{"formula": "α-AlF3(01-12) with one added AlF3 unit", "case": "reaction Al* + 3 F* + 2 C2H6(g) → AlF(C2H5)2(g) + 2 HF(g) at the added Al atom (originally bonded to 5 F), 1.92 nm² cell", "xc": "ωB97M-V//r2SCAN+rVV10", "remark": "r2SCAN+rVV10 missed its lab check on which materials etch", "overall reaction energy per atom removed [eV]": 7.20}